cleavage of the Ge–O bond by H2O2 (O–O bond retained) in water for the Ge(OGeH3)2(OH)-OGeH3 cluster model of GeO2, 3 extra explicit H2O, [etchant] = 1 M, associative pathway by B3LYP-D4/C-PCM (remark: this method missed its lab check) => G(top) − G(bottom) at 25 °C for the two points that set the ωB97M-V barrier 59.6 kJ/mol
the aqueous cleavage of the Si-B bond of SiF3-BH3⁻ (a cluster model of boron-doped silicon) by F⁻, 3 further explicit waters, etchant at 1 mol/L, associative path by B3LYP-D4/C-PCM (remark: this method missed its lab check; continuum solvation is poor at so high a charge) => G(top) − G(bottom) at 25 °C for the two points that set the ωB97M-V barrier 146.5 kJ/mol
HF2⁻-mediated aqueous-phase cleavage of the Si-O bond at Si(OH)2-O in the ring Si(OH)2O(SiH2O)4, standing for SiO2, 3 extra explicit H2O, [etchant] = 1 M, associative pathway by B3LYP-D4/C-PCM (remark: this method missed its lab check; rough, as its top isn't a saddle) => G(top) − G(bottom) at 25 °C for the two points that set the ωB97M-V barrier 52.8 kJ/mol
acid hydrolysis of the Si–O bond in SiF3-OGa(OH)2(H2O) (gallium silicate cluster model) with H3O⁺ in aqueous solution, 3 extra explicit H2O, [etchant] = 1 M, associative pathway by B3LYP-D4/C-PCM (remark: this method missed its lab check; the metal has fewer neighbors than in many solids, so may react far more easily than its film; the metal may hold too few waters; forms with a further bridge, which can be much lower, were left out) => G(top) − G(bottom) at 25 °C for the two points that set the ωB97M-V barrier 48.6 kJ/mol
oxidative attack of H2O2 together with HCl on the Si–Si bond of the silicon model cluster SiH(SiH3)F-SiH3 in water, 3 extra waters included explicitly, relative to the preassociated etchant at 1 M, multistep oxidation path by B3LYP-D4/C-PCM (remark: this method missed its lab check) => G(top) − G(bottom) at 25 °C for the two points that set the ωB97M-V barrier 83.8 kJ/mol
the aqueous cleavage of the Si-N bond of Si(NH2)(OH)2-N(SiH3)2 (a cluster model of silicon nitride) by HO2⁻ (keeping its O-O bond), 3 further explicit waters, etchant at 1 mol/L, associative path by B3LYP-D4/C-PCM (remark: this method missed its lab check; ωB97M-V's Si-N barriers are far below those from measured etch rates) => G(top) − G(bottom) at 25 °C for the two points that set the ωB97M-V barrier 63.4 kJ/mol
aqueous oxidation of the Si(OH)F-Si back bond at an edge site of an H-capped Si10 cluster modelling silicon (100), by H2O2 with HCl, 3 extra waters included explicitly, relative to the preassociated etchant at 1 M, multistep oxidation path by B3LYP-D4/C-PCM (remark: this method missed its lab check) => G(top) − G(bottom) at 25 °C for the two points that set the ωB97M-V barrier 65.1 kJ/mol
hydrolytic Zr–N bond cleavage with H3O⁺ in acidic aqueous solution (oxidised zirconium nitride surface modelled as a Zr(OH)3-NH2 cluster), 3 additional explicit water molecules, 1 M etchant, hydrolysis by B3LYP-D4/C-PCM (remark: this method missed its lab check; the metal has fewer neighbors than in many solids, so may react far more easily than its film; the metal may hold too few waters; ωB97M-V's barriers on metals are below measured ones) => G(top) − G(bottom) at 25 °C for the two points that set the ωB97M-V barrier 60.7 kJ/mol
cleavage of the Ge–Ge bond in the Ge cluster model Ge(GeH3)(OH)2-GeH3 by aqueous OH⁻, 6 extra explicit H2O, [etchant] = 1 M, associative pathway by B3LYP-D4/C-PCM (remark: this method missed its lab check; ωB97M-V's barriers for Ge and SiGe are far above those from measured etch rates) => G(top) − G(bottom) at 25 °C for the two points that set the ωB97M-V barrier 69.0 kJ/mol
cleavage of the Si-N bond in Si(NHSiH3)F2-NHSiH3 (Si3N4 cluster model) by aqueous HF in the presence of HCl, explicit solvation by 3 extra waters, 1 molar etchant in preassociated form, associative channel by B3LYP-D4/C-PCM (remark: this method missed its lab check; ωB97M-V's Si-N barriers are far below those from measured etch rates) => G(top) − G(bottom) at 25 °C for the two points that set the ωB97M-V barrier 52.5 kJ/mol
the aqueous cleavage of the Si-O bond of Si(OSiH3)2(OH)-OH (a cluster model of SiO2) by HO2⁻ (keeping its O-O bond), 3 further explicit waters, etchant at 1 mol/L, associative path by B3LYP-D4/C-PCM (remark: this method missed its lab check) => G(top) − G(bottom) at 25 °C for the two points that set the ωB97M-V barrier 81.1 kJ/mol
the aqueous oxidation of the Si-C bond of Si(OH)2F-CH2SiH3 (a cluster model of SiC or SiCO) by HO2⁻, 3 further explicit waters, etchant at 1 mol/L, multistep oxidation by B3LYP-D4/C-PCM (remark: this method missed its lab check) => G(top) − G(bottom) at 25 °C for the two points that set the ωB97M-V barrier 115.4 kJ/mol
the aqueous cleavage of the Al-N bond of AlCl2(H2O)-NHAl(OH)2(H2O) (a cluster model of AlN) by acid hydrolysis with H3O⁺, 3 further explicit waters, etchant at 1 mol/L, hydrolysis by B3LYP-D4/C-PCM (remark: this method missed its lab check; the metal has fewer neighbors than in many solids, so may react far more easily than its film; the metal may hold too few waters; ωB97M-V's barriers on metals are below measured ones; forms with a further bridge, which can be much lower, were left out) => G(top) − G(bottom) at 25 °C for the two points that set the ωB97M-V barrier 60.9 kJ/mol
aq. HO2⁻ oxidation of SiH2(GeH3)-GeH3 (Si-Ge bond, cluster model for SiGe), extra explicit H2O: 4, etchant: 1 mol/L, reaction type: multistep oxidation by B3LYP-D4/C-PCM (remark: this method missed its lab check; ωB97M-V's barriers for Ge and SiGe are far above those from measured etch rates) => G(top) − G(bottom) at 25 °C for the two points that set the ωB97M-V barrier 55.4 kJ/mol
the aqueous cleavage of the Si-O bond of Si(OH)F2-OH by HF with H3PO4, 3 further explicit waters, etchant at 1 mol/L, its parts already together, associative path by B3LYP-D4/C-PCM (remark: this method missed its lab check) => G(top) − G(bottom) at 25 °C for the two points that set the ωB97M-V barrier 28.9 kJ/mol
reaction in which H2SO5 oxidizes the Si-Si bond of the silicon model cluster SiF3-SiH3 in water, 3 extra waters included explicitly, relative to the preassociated etchant at 1 M, multistep oxidation path by B3LYP-D4/C-PCM (remark: this method missed its lab check) => G(top) − G(bottom) at 25 °C for the two points that set the ωB97M-V barrier 58.6 kJ/mol
the aqueous cleavage of the Ga-O bond of GaCl2(H2O)-OGa(OH)2(H2O) (a cluster model of Ga2O3) by H3PO4, 3 further explicit waters, etchant at 1 mol/L, a path on which the metal first binds the new group by B3LYP-D4/C-PCM (remark: this method missed its lab check; a structure keeps a stray imaginary mode; the metal has fewer neighbors than in many solids, so may react far more easily than its film; the metal may hold too few waters; ωB97M-V's barriers on metals are below measured ones; forms with a further bridge, which can be much lower, were left out) => G(top) − G(bottom) at 25 °C for the two points that set the ωB97M-V barrier 43.2 kJ/mol
the aqueous cleavage of the Ge-O bond of GeH(SiH3)2-OH (a cluster model of SiGe) by acid hydrolysis with H3O⁺, 3 further explicit waters, etchant at 1 mol/L, associative path by B3LYP-D4/C-PCM (remark: this method missed its lab check) => G(top) − G(bottom) at 25 °C for the two points that set the ωB97M-V barrier 24.0 kJ/mol
HF-induced Si-Si cleavage of the SiGe model cluster SiF3-Si(SiH3)(GeH3)2 in water, 3 extra explicit H2O, [etchant] = 1 M, associative pathway by B3LYP-D4/C-PCM (remark: this method missed its lab check; B3LYP-D4 and ωB97M-V disagree, so the saddle may be misplaced; a lower path may exist) => G(top) − G(bottom) at 25 °C for the two points that set the ωB97M-V barrier 119.5 kJ/mol
oxidation of the Ge-Ge bond of cluster-model germanium, GeH(GeH3)(OH)-GeH3, by H2O2 with added HF in water, 3 extra waters included explicitly, relative to the preassociated etchant at 1 M, multistep oxidation path by B3LYP-D4/C-PCM (remark: this method missed its lab check; ωB97M-V's barriers for Ge and SiGe are far above those from measured etch rates) => G(top) − G(bottom) at 25 °C for the two points that set the ωB97M-V barrier 113.5 kJ/mol
aqueous cleavage of the Ge-O bond of Ge(GeH3)(OH)2-OGeH3 (a cluster model of germanium's native oxide) by H2O2 (keeping its O-O bond), 3 extra explicit H2O, [etchant] = 1 M, associative pathway by B3LYP-D4/C-PCM (remark: this method missed its lab check) => G(top) − G(bottom) at 25 °C for the two points that set the ωB97M-V barrier 73.5 kJ/mol